First-principles data

[DFT-r2SCAN] Na₂ErPuO₆ [No. 148]: me* (∥ ab) = 8.2 mₑ, electron effective mass along the c axis = 6.5 mₑ
[r2SCAN+rVV10] germanium selenide [No. 44]: electron effective mass along b = 0.16 mₑ, electron effective mass me* along the a direction = 0.26 mₑ, electron effective mass along the c axis = 0.68 mₑ
[r2SCAN+rVV10] AgCdBr₄ [No. 10]: electron effective mass along b = 1.8 mₑ, effective mass of conduction electrons along a direction inclined 8° to the reciprocal lattice vector a* = 22 mₑ, me* (8° from [001]) = 48 mₑ
[r2SCAN+U] Co₂V₃W(PO₄)₆ [No. 1]: me* at 7° from b = 29 mₑ
[r2SCAN+rVV10] Tl₂HgCl₂ [No. 63]: electron effective mass along the c axis = 0.13 mₑ, electron effective mass along b = 0.71 mₑ, electron effective mass me* along the a direction = 0.78 mₑ
[DFT-r2SCAN] SrBi₂PdO₆ [No. 146]: me* (∥ ab) = 1.2 mₑ, electron effective mass along the c axis = 1.8 mₑ
[DFT-r2SCAN] BaPdF₄ [No. 140]: me* (∥ ab) = 2.9 mₑ, electron effective mass along the c axis = 1.4 mₑ
[DFT-r2SCAN] cesium thorate [No. 12]: me* (7° from [100]) = 0.50 mₑ, electron effective mass along b = 0.83 mₑ, effective electron mass at 7° to the ab-plane normal = 1.5 mₑ
[r2SCAN+rVV10] ScGa₂Br₅ [No. 15]: electron effective mass along b = 0.83 mₑ, me* (3° from [001]) = 1.2 mₑ, effective mass of conduction electrons along a direction inclined 3° to the reciprocal lattice vector a* = 11 mₑ
[DFT-r2SCAN] Dy₂HfS₅ [No. 62]: electron effective mass along b = 0.48 mₑ, electron effective mass along the c axis = 0.82 mₑ, electron effective mass me* along the a direction = 1.1 mₑ
[r2SCAN+rVV10] PdSe₂Cl₂ [No. 12]: electron effective mass along the c axis = 0.53 mₑ, electron effective mass along b = 2.6 mₑ, me* (⊥ bc) = 12 mₑ
[DFT-r2SCAN] Sr₆CdHf(BO₃)₆ [No. 148]: me* (∥ ab) = 0.64 mₑ, electron effective mass along the c axis = 0.70 mₑ
[r2SCAN+rVV10] Zn₃I₂Cl₄ [No. 115]: me* (∥ ab) = 0.36 mₑ, electron effective mass along the c axis = 0.49 mₑ
[r2SCAN+rVV10] Tl₂PbCeSe₄ [No. 10]: electron effective mass along b = 6.6 mₑ, me* along [101] = 27 mₑ
[r2SCAN+rVV10] K2Li2ThSe4 [C2/m]: electron effective mass along b = 0.58 mₑ, electron effective mass along the c axis = 0.65 mₑ
[r2SCAN+rVV10] C₁₄H₁₆N₈O₄Pt [No. 2]: me* (5° from [001]) = 2.6 mₑ, effective mass of conduction electrons along a direction inclined 18° to the reciprocal lattice vector a* = 30 mₑ